3R-MoS2 (R3m), Si on S's site, on the 3a site with 3 Mo neighbours at a mean 2.40 Å / DFT-HSE06 (remark: a lower state may be missing; a charge may not be stable) / double acceptor level (1−/2−) above Ev 1.04 eV / double acceptor level (1−/2−) below Ec 0.30 eV
a 5-atom Ti cluster on α-cristobalite SiO2(101) with 4.9 single silanols per nm², lowest form found, unreacted with the surface / r²SCAN+rVV10 (remark: this method missed its lab check; may include a change of the surface itself; rests on an intact structure that is metastable against reacting with the surface) / average adatom–adatom binding energy per atom of the cluster, isolated-adatom reference (positive = attractive) 1.87 eV / energy to remove one atom from the cluster as an isolated adatom 2.80 eV / formation energy per atom with respect to bulk metal 2.06 eV / binding energy per atom relative to free atoms (positive = bound) 2.82 eV / E_frag (3 + 2 atoms, fragments adsorbed) 2.65 eV
tungstenite (tungsten disulfide) (P6₃/mmc, #194), tungsten-site sodium, at the chemical-potential limit giving the lowest formation energy, Δμ(Na) = -1.89 eV, Δμ(W) = -2.49 eV (elemental references) / r²SCAN+rVV10 with HSE06 band edges (remark: the defect may not keep this charge in a larger cell; an unsure finite-size correction; not checked against measurements) / formation energy at the VBM for charge state -4 9.22 eV
clean (1̄11) surface of monoclinic HfO₂, one impact of a neutral 25 eV Cl atom, incident along the normal, on a line that passes 0.80 Å from O 1.2 Å below the top and 1.59 Å from Hf 1.2 Å below the top, slab at 0 K / PBEsol on r²SCAN geometries (remark: not checked against measurements; one trajectory, not a mean) / lasting energy change (of the relaxed slab holding the Cl and whatever left it, at rest, over the untouched slab and the free projectile) -0.23 eV
low-density a-InGaZnO₄ (ρ = 5.24 g/cm³), O atom (neighbours Ga at 1.87 Å (which has 4 O), In at 2.02 Å (4 O), Zn at 2.17 Å (4 O); 1.84 Å from the defect) at an O vacancy (charge +2; the missing O was bonded to 1 In, 2 Ga and 1 Zn; nearest metals Ga at 1.9 Å, Ga at 2.0 Å, Zn at 2.1 Å, In at 2.5 Å and Zn at 3.7 Å), spectral broadening 1 eV, measured ZnO peak used as the energy calibration standard / r²SCAN with a full core hole (remark: not checked against measurements; a learned potential made the glass; includes a lasting rearrangement of the glass) / O K-edge absorption cross section at the 1st of 3 peaks 0.93 Mb / peak absorption cross section at the oxygen K edge (2nd peak out of 3) 0.69 Mb / O K-edge NEXAFS cross section at the 3rd of 3 maxima 0.39 Mb
gas-phase dissociative electron attachment e⁻ + Ni(MeCp)(allyl) → Ni(MeCp) + allyl⁻ / B2GP-PLYP-D3(BJ)//ωB97X-D3(BJ) (remark: not checked against measurements) / thermochemical threshold at 0 K 3.00 eV
a-Si₃N₄ slab terminated by NH₂ (4.3 nm⁻²) and NH (4.3 nm⁻²), (cyclopentadienyl)tris(dimethylamido)hafnium adsorbed on a full inhibitor layer of benzenethiol (bound by PhSH + NH2* → C6H5S* + NH3; 3.4 per nm²), less one molecule per cell,, 1.16 nm² supercell, gas pressure 10 Pa / transition-state theory on optB88-vdW//r²SCAN+rVV10 (remark: not checked against measurements; one patch of a glass that a learned potential made; the slab has a lower form; with estimated vibrations) / log10(equilibrium coverage) of the molecularly adsorbed species at 250 °C, as a fraction of sites and with reactions neglected -5.2
Cu (copper) (Fm3̄m, #225), freestanding 1.39 nm thick membrane with (110) surface orientation, made, 11 atomic layers thick, [11̄0] transport direction, T = 300 K / PBEsol on rescaled r²SCAN geometries (remark: not checked against measurements) / width-normalized ballistic conductance 21.3 G₀/nm / area-specific ballistic conductance G_bal/A 1.19 ×10¹⁵ S/m² / conductance per unit cross section relative to bulk in the ballistic limit 1.01 / fraction of bulk conductivity at the same constant scattering time 0.985
ZnEt2 adsorbed on bare Mo(110), molecular adsorption, coverage 0.89 nm⁻² / r²SCAN+rVV10 (remark: at best metastable, as a reacted form is lower in r2SCAN+rVV10) / shortest Zn_ads–Mo_surf bond distance 2.58 angstrom / shortest C_ads–Mo_surf bond distance 2.37 angstrom / largest Δr(Zn–C) upon adsorption 0.279 angstrom / largest Δr(C–H) upon adsorption 0.030 angstrom / largest change in C-C bond length on adsorption -0.011 angstrom
sinoite (disilicon dinitride oxide), silicon–oxygen divacancy (v_Si–v_O), charge -1, spin 1/2, about C1 symmetry, nucleus: Si with 3 N at 1.63 to 1.78 Å and 1 O at 1.67 Å, 4.45 Å from the atom with the most spin / DFT-HSE06 / site spin magnetisation (Voronoi-cell integration) 0.005 electrons / integrated s spin density inside the atomic PAW sphere 0.001 electrons / spin-up minus spin-down p occupation in the atom's PAW sphere 0.002 electrons / d-orbital spin population in the atom's PAW sphere 0.002 electrons
HF attack on an YCl₂(H₂O)-OY(OH)₂(H₂O) cluster representing Y₂O₃ with Y–O bond rupture in aqueous medium, pathway with the entering group first bound to the metal, at 1 M etchant with 3 more explicit waters / ωB97M-V/C-PCM//B3LYP-D4 (remark: this method missed its lab check; the metal has fewer neighbors than in many solids, so may react far more easily than its film; the metal may hold too few waters; ωB97M-V's barriers on metals are below measured ones; forms with a further bridge, which can be much lower, were left out) / largest free energy barrier at 25 °C measured from the reactants or any preceding minimum 80.1 kJ mol⁻¹ / log₁₀(k_TST/s⁻¹) per bond (25 °C, [etchant] = 1 M) -1.2
P + Kr system (two neutral atoms in free space), spin-polarized (unrestricted), lowest state found / scalar-relativistic r²SCAN / expectation value of the S² operator with the atoms 0.5 Å apart 3.75 / expectation value of the S² operator with the atoms 0.6 Å apart 3.76 / expectation value of the S² operator with the atoms 0.7 Å apart 3.76 / expectation value of the S² operator with the atoms 0.8 Å apart 3.76 / expectation value of the S² operator with the atoms 0.9 Å apart 3.76 / expectation value of the S² operator with the atoms 1 Å apart 0.76
the gas-phase reaction Cu(OiPr) → CuH + Me2CO / transition-state theory on ωB97M(2)//PBE0-D3(BJ) (remark: not checked against measurements) / log10 of the HPL rate constant k∞ in s⁻¹ at 200 °C 2.0 / log10 of the HPL rate constant k∞ in s⁻¹ at 300 °C 4.0 / log10 of the HPL rate constant k∞ in s⁻¹ at 400 °C 5.4
gas-phase dissociative electron attachment e⁻ + PCl2(OiPr) → PCl(OiPr) + Cl⁻ / CCSD(T)//ωB97X-D3(BJ) (remark: not checked against measurements) / thermochemical threshold at 0 K 0.03 eV
the gas-phase reaction Cu(nacnac) → Cu + nacnac, nacnac: N,N'-dimethyl-2,4-pentanediiminato / a collision-limit estimate on ωB97M-V//PBE0-D3(BJ) (remark: not checked against measurements) / log10 of an upper bound on the high-pressure rate constant in s⁻¹ at 200 °C -19.6 / log10 of an upper bound on the high-pressure rate constant in s⁻¹ at 300 °C -13.1 / log10 of an upper bound on the high-pressure rate constant in s⁻¹ at 400 °C -8.5
gas-phase dissociation In(OEt) → In + OEt / B2GP-PLYP-D3(BJ)//ωB97X-D3(BJ) (remark: not checked against measurements; a structure keeps a stray imaginary mode) / BDE(0 K) 3.48 eV
bare C54-phase TiSi₂(001), Cl atom (bonded to H, and to Ti of the surface) of intact adsorbed HCl, surface coverage 0.64 nm⁻² / r²SCAN+rVV10 (remark: the thin slab distorts; the surface is metastable, as it has a lower form; at best metastable, as a reacted form is lower) / bond distance R(Cl–H) 1.29 angstrom / d(Cl–Ti_surf) 2.65 angstrom / perpendicular height above the outermost heavy atom of the adsorbate-free substrate 2.6 angstrom
gaseous tris(acetylacetonato)rhodium (Rh(acac)3), Rh atom (bonded to 6 O), molecule in isolation / PBEsol ΔSCF on r²SCAN+rVV10 geometries (remark: its lab check passed, but lacked some of these elements; its calibration, in a metal, may not carry over; less sure for a transition metal in a compound) / Rh 3d5/2 photoelectron peak position on a vacuum-referenced binding-energy scale calibrated with one experimental line 314.62 eV
interstitial H in amorphous In-Ga-Zn oxide (In:Ga:Zn = 2:1:1), 171-atom sample no. 1 / HISS + transition-state theory with r²SCAN prefactors (remark: a learned potential made the glass; the activation energy is too high, to judge by measurements) / log10 of the defect diffusion coefficient in cm²/s for charge state +1 at 100 °C -17.8 / log10 of the defect diffusion coefficient in cm²/s for charge state +1 at 200 °C -14.2 / log10 of the defect diffusion coefficient in cm²/s for charge state +1 at 300 °C -11.8 / log10 of the defect diffusion coefficient in cm²/s for charge state +1 at 400 °C -10.2
N–O bond cleavage in adsorbed NO on Ru(0001), leaving N* and O* / optB88-vdW//rev-vdW-DF2 (remark: not checked against measurements) / ΔEr (each adsorbed species calculated separately) -2.36 eV
a-In-Ga-O (cation ratio In:Ga = 1:1), O atom (bonded to 2 In and 1 Ga; 3.09 Å from the defect) at an O vacancy holding one H (charge -1; as H on metal; the missing O was bonded to 2 In and 1 Ga; nearest metals Ga at 1.7 Å, In at 2.3 Å, In at 2.4 Å, Ga at 3.1 Å and In at 3.2 Å) / DFT-r2SCAN (remark: not checked against measurements; a learned potential made the glass; metals trap two of the electrons, and in HSE06 such forms are almost never as stable as charge +1; without the cell's charged background, about 0.2 eV higher per unit of positive charge; with the core hole its sign may differ) / initial-state contribution to the O 1s binding energy shift from the average over O atoms in the defect-free film -0.59 eV / initial-state chemical shift of the O 1s XPS binding energy from the same atom's defect-free value -0.35 eV
polar orthorhombic (Pca21) Hf0.5Zr0.5O2 with Gd on 3.12% of the cation sites and F on 1.56% of the anion sites, stress-free, one quasi-random Zr16Hf15GdO63F cell, single domain, axis 1 the long one and 3 along the polarization as counted from fluorite / DFT-r2SCAN (remark: not checked against measurements) / elastic stiffness C11 362 GPa / elastic stiffness C22 395 GPa / elastic stiffness C33 387 GPa / elastic stiffness C23 129 GPa / elastic stiffness C13 106 GPa / elastic stiffness C12 140 GPa
ZrO₂ (zirconia) (Pca2₁, #29), zirconium-site titanium / DFT-HSE06 (remark: less sure for a partly filled d or f shell; the host's gap may be too narrow; this method missed its lab check) / acceptor ionization energy (0/1−) 3.73 eV / acceptor level (0/1−) below Ec 1.79 eV / double acceptor level (1−/2−) above Ev 4.96 eV / double acceptor level (1−/2−) below Ec 0.57 eV
Re₂Al intermetallic (I4/mmm, #139), missing aluminum atom / DFT-r2SCAN (remark: this method missed its lab check on diffusion in compounds) / activation energy for migration within the ab plane 3.27 eV / Ea for diffusion in the a–b plane, formation energy included, stoichiometric material at 300 °C 6.12 eV
the reaction Ti(N(CH3)2)(Cp)* → Ti(N(CH3)2)* + (Cp)* on Al-terminated γ-TiAl(110) / RPBE//rev-vdW-DF2 (remark: may include the slab's own magnetism) / activation barrier relative to the adsorbed reactant 1.95 eV
Ni₃Al (trinickel aluminide) (Pm3̄m, #221), migration of the boron interstitial, highest-energy TS for 3D migration, B coordination: 4 Ni + 2 Al / DFT-r2SCAN (remark: run without spin, though r2SCAN would give the crystal moments) / minimum B-Ni distance 1.76 angstrom / minimum B-Al distance 2.22 angstrom / shortest distance from B to any Ni site of the undistorted host lattice 1.26 angstrom / jump length of B 2.49 angstrom
AlN (aluminum nitride) (F4̄3m, #216), coherent twin interface on the (111) plane, twin related by rotation about the plane normal, not by reflection / LDA on r²SCAN geometries (remark: not checked against measurements) / fault energy per unit area -79.3 mJ/m²
amorphous SiO_x network with stoichiometry x = 1.75 (represented by Si₄₀O₇₀), reaction Si-Si + HF → Si-F + H-Si of one molecule with one Si-Si bond, at one 2.35 Å bond picked for a low product, with the attacked Si bonded to 3 O and 1 Si, and the leaving Si to 3 O and 1 Si at angles of 106°, 111° and 113° to the bond, at the transition state / r²SCAN+rVV10 (remark: the glass is a bond-switching model; other bonds change too) / magnitude of the imaginary frequency with all other glass atoms fixed 890 cm-1 / separation between the attacked Si and the departing Si 2.63 angstrom / r(Si_attacked–F_molecule) 2.10 angstrom / distance between the F of the molecule and the transferred H 1.24 angstrom / separation between the departing silicon and the hydrogen being transferred 1.74 angstrom
H₂S/ZrN(100), clean surface, molecular adsorption, coverage 0.73 nm⁻² / RPBE (remark: the same calculation in r2SCAN+rVV10 missed its lab check; the program warned about an electronic state; at best metastable, as a reacted form is lower in r2SCAN+rVV10) / binding energy to the surface (negative if bound) -0.18 eV
BN (boron nitride) (F4̄3m, #216), (110) cleavage, cleaved between atomic layers 1.28 Å apart, each surface terminated by both B and N / HSE06 on r²SCAN geometries (remark: not checked against measurements) / Griffith work of fracture after relaxation in a 1×1 in-plane cell (both fracture surfaces together) 6.01 J m⁻²
gaseous Ta(NEt2)2, name: bis(diethylamido)tantalum / B2GP-PLYP-D3(BJ)//ωB97X-D3(BJ) (remark: not checked against measurements) / IE_v 5.54 eV
gas-phase DEA reaction SiHFI + e⁻ → SiFI + H⁻ / ωB97M-V//ωB97X-D3(BJ) (remark: not checked against measurements) / thermochemical threshold at 0 K 1.04 eV